DFT results

SrZrRuO6 in P-31c by r2SCAN -> EFG tensor eigenvalue Vzz for Sr -2.74 ×10²¹ V/m², asymmetry parameter of the electric field gradient at Sr 0.00, unsigned quadrupole coupling constant (QCC) of Sr 20.2 MHz, highest NQR transition frequency for Sr 3.37 MHz, EFG tensor eigenvalue Vzz for Zr 4.62 ×10²¹ V/m², asymmetry parameter of the electric field gradient at Zr 0.00
BaCu2Si3 in Cmcm by r2SCAN -> compression modulus 81 GPa